* ZrPdAgZn in #216: r2SCAN meta-GGA distance between the nearest palladium and zinc atoms 2.80 Å, distance between the nearest zirconium and silver atoms 2.80 Å, distance between the nearest zirconium and palladium atoms 2.80 Å